compound & space group & system & functional & remark & result \\
\hline
TiTaNiAu & P4mm & (110) surface, 9.0 Å film & r²SCAN+rVV10 & - & electronic density of states near the Fermi level (within about 0.2 eV) 0.770 states/eV per atom \\
CuNi3Co6 & Amm2 & (110) face, d_slab = 7.6 Å & DFT (r2SCAN) & - & electronic density of states near the Fermi level (within about 0.2 eV) 0.815 states/eV per atom; spin polarisation in the vicinity of the Fermi level -63.30 %; largest local spin magnetic moment μ_spin 2.160 μB \\
VMoC2 & - & (10-10)-oriented film, around 10 angstroms thick, outermost carbon swapped out for silicon & HISS & - & electronic density of states near the Fermi level (within about 0.2 eV) 0.549 states/eV per atom \\
AlAgZr & - & (100)-oriented film, ~11 Å thick & hybrid DFT (HSE06) & - & electronic density of states near the Fermi level (within about 0.2 eV) 0.548 states/eV per atom \\
TiPdGe & P63mc & (11-20) surface, 4.2 Å film & DFT (LDA) & - & electronic density of states near the Fermi level (within about 0.2 eV) 0.876 states/eV per atom \\
Hf3Ti2C5 & Immm & - & DFT (PBEsol) & - & electronic density of states near the Fermi level (within about 0.2 eV) 0.146 states/eV per atom; G_H 184.2 GPa; Hill-averaged Young's modulus 445.6 GPa; ν (Hill average) 0.210; longitudinal wave speed c_L in a polycrystal 7.037 km s⁻¹; speed of sound (shear waves, polycrystal) 4.265 km s⁻¹ \\
NiHf2Ge2 & C2/m & - & DFT (LDA) & - & electronic density of states near the Fermi level (within about 0.2 eV) 0.507 states/eV per atom \\
TiZr4N5 & I4/m & (110) face, d_slab = 15.1 Å & HSE03 & - & electronic density of states near the Fermi level (within about 0.2 eV) 0.347 states/eV per atom \\
NiZrGe & Pnma & (001) face, d_slab = 3.6 Å & HISS & - & electronic density of states near the Fermi level (within about 0.2 eV) 0.543 states/eV per atom \\
Ti2Nb5Mo & I4/mmm & (100) surface, 4.6 Å film & rev-vdW-DF2 & - & electronic density of states near the Fermi level (within about 0.2 eV) 1.431 states/eV per atom \\
Co3Ag2Cu2 & I4mm & - & DFT (r2SCAN) & - & electronic density of states near the Fermi level (within about 0.2 eV) 0.524 states/eV per atom; spin polarisation in the vicinity of the Fermi level -45.41 %; largest local spin magnetic moment μ_spin 1.925 μB \\
In2CaBa2Sb4 & C2/m & (010) face, d_slab = 10.2 Å & DFT (r2SCAN) & doubtful & electronic density of states near the Fermi level (within about 0.2 eV) 0.368 states/eV per atom \\
MoTa6 & I4/mmm & (001) face, d_slab = 11.5 Å & hybrid DFT (HSE06) & - & electronic density of states near the Fermi level (within about 0.2 eV) 0.715 states/eV per atom \\
Pd4Te & Fdd2 & - & vdW-DF-cx & - & electronic density of states near the Fermi level (within about 0.2 eV) 0.663 states/eV per atom \\
Ag3Pt2Sc3 & P-62m & (10-10) face, d_slab = 6.3 Å & SG4 & doubtful & electronic density of states near the Fermi level (within about 0.2 eV) 0.768 states/eV per atom \\
MoScO2 & R-3m & (11-20) face, d_slab = 10.6 Å & hybrid DFT (HSE06) & doubtful: the cells may differ in a second way, such as a distortion that only some of them made, so their differences needn't come from the stated change & electronic density of states near the Fermi level (within about 0.2 eV) 0.227 states/eV per atom \\
TaCrAlC & - & (10-10) film, about 8 Å thick (on the ordered crystal's own axes) & DFT (PBEsol) & - & electronic density of states near the Fermi level (within about 0.2 eV) 0.869 states/eV per atom; spin polarisation in the vicinity of the Fermi level -7.05 %; largest local spin magnetic moment μ_spin 1.902 μB \\
SnInCu & F-43m & (110) face, d_slab = 13.4 Å & DFT (LDA) & - & electronic density of states near the Fermi level (within about 0.2 eV) 0.348 states/eV per atom \\
Ir2NdGe2 & P4/nmm & - & LDA+U & - & electronic density of states near the Fermi level (within about 0.2 eV) 0.542 states/eV per atom; spin polarisation in the vicinity of the Fermi level -1.80 %; largest local spin magnetic moment μ_spin 3.030 μB \\
V5Ti & Cmmm & (100) face, d_slab = 6.4 Å & DFT (r2SCAN) & - & electronic density of states near the Fermi level (within about 0.2 eV) 1.611 states/eV per atom \\
SnRu5Hf4 & P4/mmm & - & mTASK & - & electronic density of states near the Fermi level (within about 0.2 eV) 0.197 states/eV per atom \\
CaZnPb & P63mc & (10-10) surface, 12.2 Å film & DFT (PBEsol) & - & electronic density of states near the Fermi level (within about 0.2 eV) 0.436 states/eV per atom \\
CoNbHfSi2 & C2/m & - & DFT (PBEsol) & - & electronic density of states near the Fermi level (within about 0.2 eV) 0.582 states/eV per atom; G_H 113.3 GPa; Hill-averaged Young's modulus 285.4 GPa; ν (Hill average) 0.259; longitudinal wave speed c_L in a polycrystal 6.281 km s⁻¹; speed of sound (shear waves, polycrystal) 3.581 km s⁻¹ \\
NiSrSi2 & - & (11-20)-oriented film, ≈10-Å-thick layer, indices in the ordered crystal's lattice basis & DFT (r2SCAN) & doubtful & electronic density of states near the Fermi level (within about 0.2 eV) 0.462 states/eV per atom \\
GeSeTe & Pmm2 & - & HSE06+D3(BJ) & - & electronic density of states near the Fermi level (within about 0.2 eV) 0.200 states/eV per atom; Fermi velocity averaged over the Fermi surface 5.215 10⁵ m/s \\
RuS & P4/nmm & sheet, 2 layers & HSE06+D3(BJ) & - & electronic density of states near the Fermi level (within about 0.2 eV) 0.211 states/eV per atom \\
Zn4Cu4Ca & I4/m & (101) face, d_slab = 7.6 Å & PBEsol+D3(BJ) & doubtful & electronic density of states near the Fermi level (within about 0.2 eV) 0.432 states/eV per atom \\
AlPt2Y & P63/mmc & (10-10) face, d_slab = 3.7 Å & DFT (r2SCAN) & - & electronic density of states near the Fermi level (within about 0.2 eV) 0.512 states/eV per atom \\
BaMgAu2Zn & - & (100) film, about 9 Å thick & HISS & - & electronic density of states near the Fermi level (within about 0.2 eV) 0.484 states/eV per atom \\
InRh2Mg & Fm-3m & (110) face, d_slab = 4.4 Å & DFT (r2SCAN) & doubtful & electronic density of states near the Fermi level (within about 0.2 eV) 0.998 states/eV per atom \\
FeCo4Al5 & P4/mmm & (110) surface, 8.0 Å film & DFT (PBEsol) & - & electronic density of states near the Fermi level (within about 0.2 eV) 0.773 states/eV per atom; spin polarisation in the vicinity of the Fermi level -31.47 %; largest local spin magnetic moment μ_spin 2.109 μB \\
PdPtGe & P3m1 & - & DFT (r2SCAN) & - & electronic density of states near the Fermi level (within about 0.2 eV) 0.280 states/eV per atom \\